With PET-OMat-S (machine-learned potential), we obtain for a (10-10)-oriented hcp nickel surface (12.9 Å slab) a surface energy per unit area of 2.06 J m-2. When Ni (Fm-3m) is measured, the mean surface energy is 2.3 J/m². With PBE+D3, we obtain for a (100)-oriented orthorhombic GaAl2Sb2As surface (space group Imm2) (8.6 Å slab) (remark: doubtful: it includes the strain energy of another functional's geometry) a surface energy per unit area of 0.72 J m-2.